LAK on r2SCAN geometries run on In-Ga-Zn oxide (amorphous, 2:1:2 metal atomic ratio), O atom (bonded to 3 In; to 2 In and 1 Zn without the defect; 3.53 Å from the defect) at an O vacancy (charge +2; the missing O was bonded to 1 In and 3 Zn; nearest metals Zn at 1.8 Å, Zn at 2.7 Å, In at 3.1 Å, Zn at 3.5 Å and Ga at 3.6 Å) (remark: such values missed their lab check; a learned potential made the glass; includes a lasting rearrangement of the glass; the sign means little, as η is near 1) finished: quadrupole coupling C_Q of ¹⁷O = -4.39 MHz
LAK on r2SCAN geometries run on In-Ga-Zn oxide (amorphous, 1:2:1 metal atomic ratio), O atom (bonded to 2 In and 1 Ga; 3.07 Å from the defect) at an O vacancy holding one H (charge -1; as H on metal; the missing O was bonded to 3 In and 1 Ga; nearest metals Ga at 2.3 Å, In at 2.3 Å, In at 2.4 Å, In at 2.5 Å and Zn at 3.1 Å) (remark: such values missed their lab check; a learned potential made the glass; it may ionize in a larger cell; metals trap two of the electrons, and in HSE06 such forms are almost never as stable as charge +1; includes a lasting rearrangement of the glass) finished: quadrupole coupling C_Q of ¹⁷O = 4.83 MHz